Calculated properties

IrRh3 (space group I4/mmm), Ru substituting for Rh (site 1 of 2), 1 in 24 | SevenNet-0 (machine-learned potential) | substitutional energy: 0.14 eV
Ag₂SnSiTe₄ (space group Fmm2), copper-for-tin substitution (CuSn), 1 in 4 | MACE-MPA-0 (machine-learned potential) | substitutional energy: 0.24 eV
YGaAl2N4 (space group Pm), Ge substituting for Ga, 1 in 4 | PET-OMat-S (machine-learned potential) | substitutional energy: 0.61 eV
InGaS₃ (space group P6₁), zinc-for-gallium substitution (ZnGa), 1 in 6 | r2SCAN+rVV10+SOC | substitutional energy: 1.60 eV
RhCo₅Al₆ (space group P4/mmm), indium-for-aluminum substitution (InAl) (site 1 of 3), 1 in 24 | DFT (r2SCAN) | substitutional energy: 2.15 eV
CdZnS₂ (space group Pmm2), selenium-for-sulfur substitution (SeS) (next to 4 Cd), 1 in 12 | DFT (PBEsol) | substitutional energy: 0.25 eV
Cu₂ZnGeTe₄ (space group I4̄), tungsten-for-copper substitution (WCu) (site 2 of 2), 1 in 8 | DFT (r2SCAN) | substitutional energy: 3.20 eV
A15 Mo₃Al, indium-for-aluminum substitution (InAl), 1 in 8 | DFT (r2SCAN) | substitutional energy: 1.66 eV
La₄RhIn (space group C2/c), mercury-for-indium substitution (HgIn), 1 in 4 | optB88-vdW (remark: doubtful: it includes the strain energy of another functional's geometry) | substitutional energy: 0.04 eV
Ag2TcBr6, Zn substituting for Ag in a sheet, 1 in 8 | hybrid DFT (HSE06) (remark: doubtful: the cells may differ in a second way, such as a distortion that only some of them made, so their differences needn't come from the stated change) | substitutional energy: -2.21 eV
V₂Mn₃CoSi₂ (space group R3m), gallium-for-cobalt substitution (Ga_Co), 1 in 4 | hybrid DFT (HSE06) | substitutional energy: 2.27 eV
Ca2Bi2Se5 (space group P-3m1), Sr substituting for Ca, 1 in 8 | rVV10 | substitutional energy: 0.01 eV